First-principles data

monolayer α-In2Se3 (tetrahedral side up) sliding over monolayer α-In2Se3 (tetrahedral side down) from the AbBcA BaCcB to the AbBcA CbAaC configuration, compressive normal stress of 0.5 GPa across the layers, letters run bottom to top, capital letters denote anions by LDA (remark: not checked against measurements; a layer's own planes slip at some shifts, so it may keep its form only by symmetry) -> lattice constant (fixed at the lone layer's) 3.982 Å, change in the electrostatic potential step (vacuum above minus below) -94.3 mV, switchable 2D polarization (half the magnitude of the change in the vertical dipole per area) 0.417 pC/m, peak interlayer shear stress 493 MPa
clean (110)-oriented NiAl surface, C atom (bonded to H and 2 O, and to Ni of the surface) of intact adsorbed HCOOH, coverage = 1.08/nm2 by PBEsol ΔSCF on r2SCAN+rVV10 geometries (remark: not checked against measurements) -> core-level C 1s binding-energy shift (relative to C bonded to H and 2 O in gaseous HCOOH, after adding the adsorbate-free surface's work function) -4.54 eV
gas-phase dissociative ionization e⁻ + HfCp(OMe)2 → Hf(OMe)2 + Cp⁺ + 2 e⁻ by ωB97M-V//ωB97X-D3(BJ) (remark: not checked against measurements) -> thermochemical threshold energy at 0 K 12.40 eV
free pair of neutral boron and lutetium atoms, spin treatment: unrestricted, state: lowest found by scalar-relativistic r2SCAN -> expectation value of S² (0.15 Å apart) 6.00, expectation value of S² (0.2 Å apart) 6.00, expectation value of S² (0.25 Å apart) 2.00, expectation value of S² (0.3 Å apart) 2.00, expectation value of S² (0.35 Å apart) 0.00, expectation value of S² (0.4 Å apart) 0.00